First-principles data

PET-OMAD-S (machine-learned potential) predicts that a (100)-oriented TiTaGe<sub>2</sub>Si<sub>2</sub> surface in C2, no. 5 (8.5 Å film) has a surface energy σ of 1.82 J m⁻².
PBE+D3(BJ) gives AsNbS<sub>4</sub> in Cm, no. 8 an average spacing between adjacent layers of 5.881 Å.
MACE-MPA-0 (machine-learned potential) gives In2Ga4ScAlO12 in P1 (remark: doubtful: it relaxed to a cell whose proportions differ from the given one's by over 8%) a V/N of 11.9 A^3/atom.
PET-OMAD-S (machine-learned potential) predicts that the point defect C<sub>N</sub> in anti-ReO3 copper nitride (1 in 8) has a substitution energy of 1.12 eV.
r2SCAN+rVV10 gives TaMoS<sub>4</sub> in P-6m2, no. 187 an E<sub>form</sub> of -1.16 eV per atom.
AM05 predicts that the neutral point defect V<sub>Ti</sub> in HfZrTi<sub>2</sub>Si<sub>8</sub> in C222, no. 21 (36-atom cell) has a density of states N(E) averaged over approximately E<sub>F</sub> ± 0.4 eV of 0.385 states/eV per atom.
PBE predicts that a (10-10)-oriented HfNb<sub>2</sub>Zr<sub>3</sub>C<sub>3</sub>N<sub>3</sub> surface in P31m, no. 157 (4.8 Å film) has a density of states N(E) averaged over approximately E<sub>F</sub> ± 0.2 eV of 0.567 states/eV per atom.
PBEsol predicts that a (001)-oriented C54 titanium disilicide surface (8.5 Å film) has a density of states N(E) averaged over approximately E<sub>F</sub> ± 0.2 eV of 0.735 states/eV per atom.
PET-OMat-S (machine-learned potential) gives a neutral Nb-on-Ti antisite in TiTaNbC3 in P3m1 (24-atom cell, from the pure elements) a formation enthalpy of 0.85 eV.
r2SCAN gives SiGe in I212121 an a-axis lattice constant of 5.552 Å, a b-axis length of 5.552 Å and a length of lattice vector c of 11.07 Å.
PBE predicts that a (001)-oriented CoCrSi<sub>2</sub> surface in P2<sub>1</sub>, no. 4 (9.1 Å film) has a surface energy σ of 2.10 J m⁻².
PBE gives a sheet of NbWTe4 a vacuum work function of 4.91 eV.
PBEsol gives the point defect Cu<sub>Pt</sub> in alpha-diplatinum silicide (1 in 16) an a-axis lattice constant of 3.900 Å, a length of lattice vector c of 5.986 Å, a mean dopant-site bond length (CN = 10) of 2.666 Å and a relative variation of the volume per atom of -0.465 %.
PBEsol predicts that P substituting for Sn (site 1 of 2) in Sn in P63/mmc (3.12% P) has a density of states N(E) averaged over approximately E<sub>F</sub> ± 0.4 eV of 0.160 states/eV per atom.
PBE gives TaTi3 in Fm-3m a density ρ of 7.750 g/cm³, a mean distance to the closest neighbouring atom of 2.827 Å, an a-axis lattice constant of 6.528 Å, an average distance d<sub>avg</sub> from Ta to the 8 nearest atoms of 2.827 Å and an average distance d<sub>avg</sub> from Ti to the 8 nearest atoms of 2.827 Å.
LDA predicts that the (110) surface of zinc-blende ZnS in F-43m (11.4 Å film) (remark: doubtful: it includes the strain energy of another functional's geometry) has a surface energy σ of 0.64 J m⁻².